Simulation summary

ZrAuGa (space group P-6m2, No. 187); r2SCAN meta-GGA; ħω_p,a: 2.4 eV; plasma energy along the c axis: 1.9 eV
LaRuSi3 (space group I4mm, No. 107); r2SCAN meta-GGA; ħω_p: 4.3 eV; Fermi-surface rms of the electron group velocity: 0.57 ×10⁶ m/s; DOS at EF summed over both spin channels: 0.39 per eV per atom; λ: 0.47; transport e-ph coupling strength (λtr): 0.47; phonon energy at which the cumulative transport electron-phonon coupling reaches half its total: 20 meV
Ni4Pt3 (space group Immm, No. 71); DFT (PBEsol); Drude plasma energy ħω_p in the majority-spin channel: 4.4 eV; majority-spin DOS at EF: 0.20 per eV per atom; majority-spin electron–phonon coupling constant λ: 0.10; λtr (majority spin): 0.093; minority-spin plasma energy: 4.2 eV; minority-spin electronic density of states N_↓(EF): 1.19 per eV per atom
Sr3Pd4Ge4 (space group Immm, No. 71); r2SCAN meta-GGA; ħω_p,a: 4.8 eV; ωp (E ∥ b): 4.0 eV; plasma energy along the c axis: 2.4 eV
SmCoC2 (space group Amm2, No. 38); r2SCAN meta-GGA; ħω_p: 2.1 eV; Fermi-surface rms of the electron group velocity: 0.26 ×10⁶ m/s; electron–phonon coupling-weighted log-average phonon energy ħω_log: 30 meV; Allen–Dynes root-mean-square phonon frequency ω2: 44 meV; λ⟨ω²⟩: 500 meV²; phonon energy at which the cumulative electron-phonon coupling λ(ω) reaches half its total: 28 meV
Ca3Ga5 (space group Cmcm, No. 63); r2SCAN meta-GGA; ħω_p,a: 3.9 eV; ωp (E ∥ b): 2.0 eV; plasma energy along the c axis: 2.5 eV
fluorite-type PtSn2; r2SCAN meta-GGA; ħω_p: 5.9 eV; Fermi-surface rms of the electron group velocity: 1.00 ×10⁶ m/s; DOS at EF summed over both spin channels: 0.30 per eV per atom; λ: 0.34; transport e-ph coupling strength (λtr): 0.35; phonon energy at which the cumulative transport electron-phonon coupling reaches half its total: 9.0 meV
Ti3TaAl2C2 (space group P3m1); PBEsol+SOC; ħω_p: 3.2 eV; Fermi-surface rms of the electron group velocity: 0.37 ×10⁶ m/s; electron–phonon coupling-weighted log-average phonon energy ħω_log: 30 meV; Allen–Dynes root-mean-square phonon frequency ω2: 40 meV; λ⟨ω²⟩: 320 meV²; phonon energy at which the cumulative electron-phonon coupling λ(ω) reaches half its total: 29 meV
luberoite (Pt5Se4); DFT (PBEsol); ħω_p: 3.4 eV; Fermi-surface rms of the electron group velocity: 0.49 ×10⁶ m/s; DOS at EF summed over both spin channels: 0.33 per eV per atom; λ: 0.23; transport e-ph coupling strength (λtr): 0.23; phonon energy at which the cumulative transport electron-phonon coupling reaches half its total: 14 meV
Hf2TlC MAX phase; PBEsol+SOC; ħω_p: 3.9 eV; Fermi-surface rms of the electron group velocity: 0.66 ×10⁶ m/s; electron–phonon coupling-weighted log-average phonon energy ħω_log: 18 meV; Allen–Dynes root-mean-square phonon frequency ω2: 32 meV; λ⟨ω²⟩: 150 meV²; phonon energy at which the cumulative electron-phonon coupling λ(ω) reaches half its total: 16 meV
ScPd6Sb (space group P4/mmm, No. 123); r2SCAN meta-GGA; ħω_p: 3.3 eV; Fermi-surface rms of the electron group velocity: 0.45 ×10⁶ m/s; electron–phonon coupling-weighted log-average phonon energy ħω_log: 9.1 meV; Allen–Dynes root-mean-square phonon frequency ω2: 12 meV; λ⟨ω²⟩: 51 meV²; phonon energy at which the cumulative electron-phonon coupling λ(ω) reaches half its total: 9.9 meV
BiSc3Te2 (space group I4/mmm, No. 139); r2SCAN meta-GGA; ħω_p,a: 4.3 eV; plasma energy along the c axis: 4.3 eV